Compound & Symmetry & Case & Functional & Remark & Result \\
\hline
hexagonal Ga2GeN & P63/mmc, No. 194 & at a pressure of 6 GPa & LDA (VWN) & - & electronic density of states near the Fermi level (within about 0.2 eV) 0.340 states/eV per atom \\
trigonal Nb2MoSe2Te4 & P3m1, No. 156 & - & r²SCAN+rVV10 & - & electronic density of states near the Fermi level (within about 0.2 eV) 0.714 states/eV per atom \\
A15 V3Au & Pm-3n & - & LDA (VWN) & - & electronic density of states near the Fermi level (within about 0.2 eV) 1.798 states/eV per atom \\
rhombohedral HgAsP & R3m, No. 160 & - & PBEsol & - & electronic density of states near the Fermi level (within about 0.2 eV) 0.062 states/eV per atom \\
tetragonal GdCoPb5 & P4/mmm, No. 123 & +1% isotropic strain within the (001) plane & r²SCAN & - & electronic density of states near the Fermi level (within about 0.2 eV) 0.507 states/eV per atom; spin polarization near the Fermi level -28.63 %; maximum site-projected spin moment 7.147 Bohr magnetons; strain energy per atom 0.970 meV per atom; average in-plane stress (tensile positive) 0.591 GPa \\
MnFe3PdNi3 & Imm2 & - & PBEsol & - & electronic density of states near the Fermi level (within about 0.2 eV) 0.976 states/eV per atom; spin polarization near the Fermi level -4.67 %; maximum site-projected spin moment 2.741 Bohr magnetons \\
trigonal ZrTaSTe3 & P3m1, No. 156 & - & HSEsol & - & electronic density of states near the Fermi level (within about 0.2 eV) 0.502 states/eV per atom \\
orthorhombic NbGe & Immm, No. 71 & uniaxial strain ε = -0.75% along [100] & BEEF-vdW & - & electronic density of states near the Fermi level (within about 0.2 eV) 0.304 states/eV per atom; average Fermi velocity 3.230 10⁵ m/s \\
tetragonal LiTiSn2O6 & I4/m, No. 87 & - & r²SCAN+SOC & - & electronic density of states near the Fermi level (within about 0.2 eV) 0.238 states/eV per atom \\
hexagonal IrCo5 & P-62m, No. 189 & +1.2% [1-100]/[0001] shear strain & r²SCAN & - & electronic density of states near the Fermi level (within about 0.2 eV) 0.752 states/eV per atom; spin polarization near the Fermi level -65.21 %; maximum site-projected spin moment 1.930 Bohr magnetons; strain energy per atom 0.537 meV per atom; τ_shear 1.221 GPa \\
PdInF6 & P-1 & - & r²SCAN & doubtful: the average over energy may be far from the value at the Fermi level itself, and can even change the other way & electronic density of states near the Fermi level (within about 0.2 eV) 0.589 states/eV per atom \\
tetragonal La3AuN3 & P4/mmm, No. 123 & [100] axis strained by +2.25%, remaining dimensions unchanged & HSE06 & - & electronic density of states near the Fermi level (within about 0.2 eV) 0.229 states/eV per atom; strain energy per atom 5.604 meV per atom; σ (uniaxial, tension positive) 4.324 GPa \\
Ni3In2Se2 & R-3m & - & TPSS & - & electronic density of states near the Fermi level (within about 0.2 eV) 0.538 states/eV per atom \\
orthorhombic NbB4 & Immm, No. 71 & - & HSE06 & - & electronic density of states near the Fermi level (within about 0.2 eV) 0.240 states/eV per atom; modulus of rigidity (Hill average) 210.6 GPa; Young's modulus (Voigt–Reuss–Hill average) 497.1 GPa; Poisson's ratio (Voigt–Reuss–Hill average) 0.180; longitudinal sound velocity vl (polycrystalline) 10.36 km/s; transverse elastic wave velocity in the polycrystal 6.472 km/s \\
tetragonal Th2CrSnN2As2 & P-4m2, No. 115 & - & PBEsol & - & electronic density of states near the Fermi level (within about 0.2 eV) 0.510 states/eV per atom; spin polarization near the Fermi level -31.08 %; maximum site-projected spin moment 3.022 Bohr magnetons \\
orthorhombic Fe3Co3Ni2 & Fmmm, No. 69 & using the Fe3Co3Pd2 cell parameters & PBEsol & - & electronic density of states near the Fermi level (within about 0.2 eV) 0.988 states/eV per atom; spin polarization near the Fermi level -67.77 %; maximum site-projected spin moment 2.725 Bohr magnetons \\
monoclinic CaO4 & P2/m, No. 10 & - & LDA & - & electronic density of states near the Fermi level (within about 0.2 eV) 0.876 states/eV per atom \\
tetragonal Ti2Ni2In & P4/mbm, No. 127 & - & TASK & - & electronic density of states near the Fermi level (within about 0.2 eV) 0.482 states/eV per atom \\
rhombohedral Ba2IrAu & R3m, No. 160 & -1.2% isotropic strain within the (0001) plane & mTASK & doubtful: the average over energy may be far from the value at the Fermi level itself, and can even change the other way & electronic density of states near the Fermi level (within about 0.2 eV) 0.563 states/eV per atom \\
cubic Ru3Ge & Fm-3m, No. 225 & using the Co3Ge cell parameters & WC & - & electronic density of states near the Fermi level (within about 0.2 eV) 1.340 states/eV per atom; average Fermi velocity 2.416 10⁵ m/s \\
tetragonal Sc2LiCu2 & I4/mmm, No. 139 & using the Sc2PtCu2 cell parameters & vdW-DF-cx & - & electronic density of states near the Fermi level (within about 0.2 eV) 0.610 states/eV per atom \\
B2 TiRu & - & uniaxial strain ε = +0.75% along [111] & r²SCAN & - & electronic density of states near the Fermi level (within about 0.2 eV) 0.222 states/eV per atom; average Fermi velocity 7.426 10⁵ m/s; strain energy per atom 0.528 meV per atom; σ (uniaxial, tension positive) 1.793 GPa \\
trigonal Zr3NbAl2C2 & P3m1, No. 156 & - & HSE06 & - & electronic density of states near the Fermi level (within about 0.2 eV) 0.231 states/eV per atom \\
tetragonal YbNi2As2 & I4/mmm, No. 139 & - & rSCAN & - & electronic density of states near the Fermi level (within about 0.2 eV) 0.472 states/eV per atom \\